First-principles data

1. Ta(CO)2 adsorbed on the nitrogen-terminated (10-11) face of epsilon-phase TaN: RPBE//rev-vdW-DF2 (remark: the same calculation in rev-vdW-DF2 missed its lab check) formation energy (against Ta(s), CH4(g), H2O(g) and H2(g)) 2.71 eV
2. clean GaAs(110), reaction Sb(CH3)3(g) → Sb(CH3)2* + CH3* (dissociative adsorption; Sb(CH3)2 goes to the As atom and CH3 to the Ga atom) at two top atoms that face each other across a trough (bare Ga and bare As), 1.35 nm² cell: HSE06-D3(BJ)//r2SCAN+rVV10 (remark: not checked against measurements) adsorption energy before reaction (negative if bound) -1.41 eV, reaction energy (from the separated reactants to the product) -0.99 eV
3. amorphous InGaZnO4 with 6.9 OH per nm², band of the Ga-O stretch of OH bonded to Ga and In (2 modes per cell) at the reacting site after the step O-GaMe2* + H2O → O-GaMe(OH)* + CH4 (earlier: GaMe3 binds at O-H and loses Me as CH4), 1.2 nm² cell: PBEsol (remark: such values missed their lab check in r2SCAN+rVV10; one small patch, and a learned potential made the glass; the product may have lower forms) harmonic wavenumber (intensity-weighted mean) 515 cm-1
4. an O vacancy with 2 Al in place of 2 Hf beside it near the interface of amorphous HfO2 on amorphous InGaZnO4, 5.7 Å into the amorphous HfO2 from interface 1: HSE06 (remark: one site in one model; the defect moves or rebonds away from this site; includes a wider rearrangement of the stack; this method missed its lab check) transition level above valence band of amorphous InGaZnO4 (+2/0) 1.50 eV
5. near-interface hydrogen interstitial in a-Al2O3/bixbyite-In2O3(001), 2.3 Å into the bixbyite In2O3 from interface 1, bonded to 1 O at charge +1, bonded to 2 In at charge -1, Fermi level at the VBM of bixbyite In2O3, against H2 molecules: r2SCAN (remark: one site in one model; its depth differs with its charge; not checked against measurements) formation energy (charge -1) 3.34 eV
6. Rh(C2H4)2(acac) adsorbed on Rh(111) precovered with 6.4 CH3 per nm², 1.57 nm² cell, acac: acetylacetonate: optB88-vdW//rev-vdW-DF2 (remark: the same calculation in rev-vdW-DF2 missed its lab check on clean surfaces; it may split as it lands; it binds differently on the clean surface) change in adsorption energy from the clean surface (positive if weaker) 1.18 eV
7. Nb adatom on Mo(211): r2SCAN+rVV10 (remark: the slab's magnetism may be an artefact) distance to the nearest Mo atom (at its lowest site) 2.49 Å, height above the clean surface's outermost atom (at its lowest site) 1.19 Å, Bader charge (at its lowest site) 0.29 e, magnitude of its Hirshfeld spin moment (at its lowest site) 0.01 μB
8. α-cristobalite SiO2(101) surface with a single-silanol density of 4.9 nm⁻², reaction O-InEt2* + O3 → O-InEt(OOOEt)* (oxidant's insertion; following O-H* + InEt3 → O-InEt2* + C2H6; the grafted In is bonded to one O and one OH of the surface), lateral cell area of 1.63 nm²: ωB97M-V//r2SCAN+rVV10 (remark: not checked against measurements; an electron probably moves on adsorption; the surface has already gained unpaired spins) adsorption energy before reaction (negative if bound) -0.97 eV
9. hexagonal lanthana, cobalt on the lanthanum site (Co_La), charge -1, spin 3/2, about C3v symmetry, nucleus: Co with 4 O at 2.00 to 2.08 Å, part of the defect and with the most spin: r2SCAN on HSE06 geometries net spin on the atom (in its Voronoi cell) 2.638 electrons
10. purple plague (space group No. 225), free-standing (110) nanofilm (thickness 2.97 nm), 14-monolayer film, J ∥ [001], 300 K: RPBE on rescaled r2SCAN geometries (remark: not checked against measurements) ballistic conductance per width (Fermi level shifted by -0.2 eV) 24.4 G₀/nm, ballistic conductance per width (Fermi level shifted by -0.1 eV) 24.6 G₀/nm, ballistic conductance per width (Fermi level shifted by +0.1 eV) 22.8 G₀/nm, ballistic conductance per width (Fermi level shifted by +0.2 eV) 21.7 G₀/nm
11. gaseous WCl4(OiPr)2, name: tetrachlorodiisopropoxotungsten: binary-encounter-Bethe (BEB) theory on G0W0 levels//ωB97X-D3(BJ) (remark: not checked against measurements) total electron-impact ionization cross section at 100 eV 38.5 Å², total electron-impact ionization cross section at 200 eV 30.4 Å², total electron-impact ionization cross section at 500 eV 17.8 Å², total electron-impact ionization cross section at 1000 eV 10.7 Å²
12. amorphous Ga2O3 (a-Ga2O3), O atom (bonded to 3 Ga; 2.99 Å from the defect) at an O vacancy holding two H (charge +2; as one H on metal and a hydroxyl; the missing O was bonded to 3 Ga; nearest metals Ga at 1.9 Å, Ga at 2.3 Å, Ga at 2.5 Å, Ga at 2.7 Å and Ga at 2.9 Å): LAK on r2SCAN geometries (remark: such values missed their lab check; a learned potential made the glass) quadrupole coupling C_Q of ¹⁷O 5.53 MHz